Computed values

When interstitial chlorine near the interface between amorphous Al2O3 and the underlying amorphous InGa3Zn2O8 (1.3 Å into the amorphous InGa3Zn2O8 from interface 2, bonded to 1 Ga + 1 In + 1 Zn at charge +1, bonded to 1 Ga + 1 Zn at charge -1) is calculated with r2SCAN meta-GGA (remark: one site in one model; shallow levels aren't counted; includes a wider rearrangement of the stack; the defect moves or rebonds away from this site), the stable charge state at the VBM of amorphous InGa3Zn2O8 is 1 e and the q(EF = E_CBM), a-InGa3Zn2O8 is -1 e.